Calculated properties

Calculations on monoclinic Cr2S6Ti in C2/m, #12 (ε_[010] = -0.75%, uniaxial) with rVV10 yield a maximum first-shell S–neighbour separation r_max of 2.442 Å and an average strain perpendicular to the loading direction of 0.203 %.
With HSE06+D3, we obtain for triclinic C3H5NS2 in P-1, #2 (at a pressure of 6 GPa) a maximum first-shell S–neighbour separation r_max of 1.790 Å and a relative volume change of -22.56 %.
With rev-vdW-DF2, we obtain for orthorhombic MoS4Sn in Pmma, #51 a maximum first-shell S–neighbour separation r_max of 2.693 Å.
Calculations on orthorhombic InPSTe2 in Imm2, #44 (at a pressure of 1 GPa) with r2SCAN yield a maximum first-shell S–neighbour separation r_max of 2.913 Å and a relative volume change of -5.179 %.
With r2SCAN+D3(BJ), we obtain for orthorhombic OS8 in Pca2_1, #29 a maximum first-shell S–neighbour separation r_max of 2.227 Å.
Calculations on monoclinic S8Ta5 in C2/m, #12 (+0.8% biaxial strain parallel to (100)) with r2SCAN+D3(BJ) yield a maximum first-shell S–neighbour separation r_max of 2.535 Å and a strain perpendicular to the (100) plane of -0.451 %.
Calculations on triclinic Ag2GeS2Se2Sr in P1, #1 (-3% biaxial strain parallel to (010)) with r2SCAN (remark: doubtful: the result may have an error that comes from the set-up or the analysis) yield a maximum first-shell S–neighbour separation r_max of 2.883 Å.
Calculations on monoclinic C3H2F6O4S2 in P2_1, #4 (at a pressure of 4 GPa) with HSE06+D3 yield a maximum first-shell S–neighbour separation r_max of 1.418 Å and a relative volume change of -18.24 %.
With r2SCAN, we obtain for Mo2S3 in P21/m (+0.5% uniaxial strain along [010]) a maximum first-shell S–neighbour separation r_max of 2.694 Å.
Calculations on C4S6 in P21/c (-1% biaxial strain in the (010) plane) with HSE06+D3 yield a maximum first-shell S–neighbour separation r_max of 1.723 Å and a strain perpendicular to the (010) plane of 1.117 %.
With r2SCAN+D3(BJ), we obtain for C18H14N2S4 in P21/c (+0.5% biaxial strain in the (100) plane) a maximum first-shell S–neighbour separation r_max of 1.742 Å.
Calculations on triclinic C18H10S4 in P-1, #2 (at a pressure of 8 GPa) with r2SCAN+D3(BJ) yield a maximum first-shell S–neighbour separation r_max of 1.741 Å and a relative volume change of -24.40 %.